When the reaction CH3CHCH2* → CH3CCH2* + H* on Al-terminated RuAl(100) is calculated with rev-vdW-DF2 (remark: this method missed its lab check), the E_TS − E_IS, with the adsorbed reactant as initial state is 1.01 eV and the transition-state energy relative to the gas-phase reactant is 0.15 eV. When the reaction CH3C(CH3)N* → CH3C(CH2)N* + H* on Ni/Si-terminated NiSi(111) is calculated with r2SCAN+rVV10//rev-vdW-DF2 (remark: the same calculation in rev-vdW-DF2 missed its lab check), the E_TS − E_IS, with the adsorbed reactant as initial state is 0.98 eV. When the reaction Ir(EtCp)(cod)* → Ir(cyclo[C(CHCH3)CHCHCHCH])(cod)* + H* on Ir(111) precovered with 7.4 O per nm² (1.61 nm² cell, cod: 1,5-cyclooctadiene) is calculated with r2SCAN+rVV10//rev-vdW-DF2 (remark: the same calculation in rev-vdW-DF2 missed its lab check on clean surfaces' barriers; includes a transfer of charge that depends on the cell, and is probably overstated), the E_TS − E_IS, with the adsorbed reactant as initial state is 1.29 eV. When the reaction Ti(N(CH3)2)2CpN* → Ti(N(CH3)2)2(Cp)* + N* on N/Ti-terminated TiN(100) is calculated with r2SCAN+rVV10//rev-vdW-DF2 (remark: the same calculation in rev-vdW-DF2 missed its lab check; a much lower path may exist; DFT didn't follow the whole path), the E_TS − E_IS, with the adsorbed reactant as initial state is 2.59 eV.